Task: estimate the r2SCAN meta-GGA result for intermetallic TiTa3 [No. 71] (remark: the magnetic order is undecided).
Answer: largest local moment 0.47 Bohr magnetons, μ_0M 0.00 T, Fermi-level spin polarization magnitude 0.00 % and E(lowest non-FM order) − E(FM) -4 meV per magnetic atom

Task: estimate the DD-r2SCANH result for AlB2O6Sc [No. 148].
Answer: DD-r²SCANH E_g(min. direct) − E_g(fundamental) 0.32 eV